When the Cr interstitial in ceria (CeO2) (Fm-3m) is calculated with DFT-HSE06 (remark: a lower state may be missing; less sure for a partly filled d or f shell; r2SCAN misplaces the host's 4f levels; the host's gap may be too narrow; this method missed its lab check), the transition level above valence band (+4/+3) is 1.48 eV, the transition level below conduction band (+4/+3) is 2.15 eV, the transition level above valence band (+3/+2) is 3.01 eV and the transition level below conduction band (+3/+2) is 0.62 eV.
When the gas-phase dissociative electron attachment e⁻ + SiH(NMe2) → Si(NMe2)⁻ + H is calculated with CCSD(T)//ωB97X-D3(BJ) (remark: not checked against measurements; a ground state's spin is unsure), the thermochemical threshold energy at 0 K is 3.08 eV.